Computed values

| Formula | Symmetry | System | Theory | Remark | Result |
|---|---|---|---|---|---|
| Ga-doped layered hexagonal Al0.67Sc0.33N (25% of cation sites, layers held flat) | - | stress-free, one quasi-random Al20Sc16Ga12N48 cell | DFT-PBEsol | not checked against measurements | ΔE relative to wurtzite 105.8 meV per formula unit |
| Mo interstitial in carbon-doped oxide (SiCOH) with CH3:Si = 2:3 | - | charge +1, mean over cells | DFT-r2SCAN | the glass is a bond-switching model; a saddle is unconfirmed | QTAIM charge of Mo at the transition state of migration 1.07 e; net spin moment at the transition state of migration 3.5 μ_B; nearest-neighbour distance of Mo at the migration saddle point 1.91 Å; strain energy of the glass at the transition state of migration 2.63 eV |
| Al5W | P6_322 | aluminum vacancy, the 6g Al site | DFT-r2SCAN | - | relaxation volume in a 216-site supercell -4.0 Å^3; distance from the vacancy to the nearest Al atom 2.62 Å |
| FeCl2(10-14) facet | - | reaction Fe* + 2 Cl* + PMe3(g) → Fe vacancy + FeCl2(PMe3)(g) at a top Fe atom (originally bonded to 5 Cl), 1.50 nm² cell | HSE06-D3(BJ)//r2SCAN+rVV10 | not checked against measurements; includes a rearrangement of the surface; the vacancy's form may be peculiar to r2SCAN+rVV10 | total reaction energy per atom removed 2.13 eV |
| SiH2(NEt2)2 adsorbed on hydroxylated monoclinic HfO2(-111), with 2.3 terminal OH and 2.3 bridging OH per nm² | - | coverage 0.57 per nm², intact | r2SCAN+rVV10 | - | minimum N-Hf distance between adsorbate N and surface Hf 2.33 Å; minimum Si-O distance between adsorbate Si and surface O 1.72 Å; maximum change in Si–N bond length upon adsorption 0.266 Å; maximum change in C–N bond length upon adsorption 0.032 Å; maximum change in Si–H bond length upon adsorption -0.020 Å |
| gas-phase dissociation ZnEtPh → ZnEt + Ph | - | - | B2GP-PLYP-D3(BJ)//ωB97X-D3(BJ) | not checked against measurements | ΔE_diss(0 K) 3.51 eV |
| an O vacancy near the interface of Al2O3 on GaN(0001) | - | 2.7 Å into the amorphous Al2O3 from interface 1, the Ga face, (0001), of GaN against Al2O3, total charge 0, reaction: the O vacancy + H2 → 2 H on its cations | HISS + transition-state theory with a kT/h prefactor | one path at one site in one model; not checked against measurements | log10 of the ZPE-corrected reverse rate constant in s⁻¹ at 125 °C -9.1; log10 of the ZPE-corrected reverse rate constant in s⁻¹ at 400 °C 0.1 |
| bare β-Si3N4 (0001) surface | - | surface Si atom (bonded to 3 N, and to O of the adsorbate; 0.2 Å below the adsorbate-free surface's top heavy atom) beside reacted acetic acid (split into C2H3O (on N and Si) and OH (on Si)), coverage 0.67 per nm² | r2SCAN ΔSCF on r2SCAN+rVV10 geometries | its lab check passed, but had no case like this; the surface is metastable, as it has a lower form; other products may be lower | binding energy Eb of the silicon 2p3/2 level with respect to the vacuum level of the surface without adsorbates (calibrated to one measured line) 107.89 eV; ΔBE(Si 2p3/2) vs. the substrate peak 1.08 eV; Si 2p3/2 core-level shift excluding final-state screening, relative to the same line of the substrate 0.81 eV; final-state component of the Si 2p3/2 CLS (referenced to the substrate line) 0.27 eV |
| Ti-doped monoclinic Hf0.5Zr0.5O2 (P21/c) with 18.8% of cation sites substituted | - | stress-free, one quasi-random Hf13Zr13Ti6O64 cell | DFT (LDA) | - | mean static k value at fixed strain 21.1; smallest principal value of εr^S (static) 16.6; intermediate principal value of the clamped static dielectric tensor 22.2; largest principal static dielectric constant at fixed strain 24.6 |
| C at the Σ3 (112)[1-10] symmetric tilt grain boundary in fcc Ir | - | most stable interstitial site, one solute atom per 0.72 nm² | DFT-r2SCAN | this method missed its lab check | solute binding energy relative to an interstitial site in bulk Ir, negative if bound -1.06 eV |
| NiAl (CsCl-type) (210) plane, Ni-terminated, no roughness or adsorbates | - | primitive surface cell | DFT-r2SCAN | not checked against measurements | interband reflection probability of electrons 0.11 |
| O vacancy near the amorphous-Al2O3/bixbyite-In2O3(001) interface | - | 7.2 Å into the bixbyite In2O3 from interface 2, total charge 0, reaction: the O vacancy + H2 → 2 H on its cations | RPBE | one path at one site in one model; an end point may not be fully relaxed; not checked against measurements | reverse energy barrier 1.11 eV |
| alpha-quartz silicon dioxide | P3_221 | interstitial silver, charge 0, spin 1/2, about C2 symmetry, nucleus: O with 2 Si at 1.61 to 1.71 Å, 2.58 Å from the atom with the most spin, mean of 2 alike | DFT-HSE06 | this charge is never the stable one | atomic p spin population ρp (PAW sphere) 0.104 electrons |
| S_Al substitutional defect at the coincidence-site interface of NiAl(110) and cubic (3C) SiC(111) with Si termination | - | most stable site, one solute atom per 1.16 nm², matched at 10:14 surface cells, rotated by 10.9°, SiC strained by 1.4% and -0.6% | DFT-r2SCAN | an idealized interface, with no sites tried inside the SiC | r_min(S–Si) measured from the solute 2.18 Å; r_min(S–Ni) measured from the solute 2.26 Å; r_min(S–Al) measured from the solute 2.64 Å; Bader charge of the sulfur solute -1.15 e; Hirshfeld magnetic moment of the sulfur solute 0.00 μ_B; Voronoi atomic volume of segregated S 14.2 Å^3 |
| diamond cubic elemental silicon | Fd-3m | substitutional chlorine impurity, net spin 0 μB at charge +1 and 1 μB at charge 0 | DD-r2SCAN | the spin is unsure; may be a broken-symmetry spin state; such values missed their lab check | vertical PL energy, conduction band electron captured by the defect at q = +1 0.35 eV; vertical absorption energy for exciting an electron from the defect at charge 0 to the conduction band 0.67 eV; Eem for hole capture at q = 0 (vertical, if radiative) 0.48 eV; vertical hole photoionization energy of the defect in charge state +1 0.80 eV |
| oxygen vacancy in amorphous mixed In–Ga oxide, metal ratio In:Ga = 1:2 | - | - | r2SCAN + transition-state theory | a learned potential made the glass; not checked against measurements | standard deviation across samples of the Arrhenius activation energy of defect diffusion, charge state +2, 100 to 400 °C 0.40 eV |